First-principles data

formula, method, "shortest interfacial O–Al bond, adsorbate O to surface Al [Å]", "shortest interfacial C–Al bond, adsorbate C to surface Al [Å]", d(O–C) in the adsorbate [Å], length of the longest C-C bond within the adsorbed species [Å], maximum C-F bond length within the adsorbate [Å]
CF₂CCHC(CF₂)O on the Al/Cu-terminated (101) facet of the θ phase of CuAl₂, rev-vdW-DF2, 1.95, 2.00, 1.38, 1.50, 1.40